r2SCAN+rVV10 gives SiO2(001) (P41212) on a cubic SrO(100) substrate a work per unit area to separate the interface into two free surfaces of 2.63 J/m^2, a minimum distance across the interface d_min of 1.69 Å and an interface dipole barrier of 3.99 eV. r2SCAN+rVV10 predicts that body-centered tetragonal In(001) on an orthorhombic CaSc2O4(001) substrate, lattice match 2 (remark: this method failed a lab check: work of separation) has a work per unit area to separate the interface into two free surfaces of 0.784 J/m^2.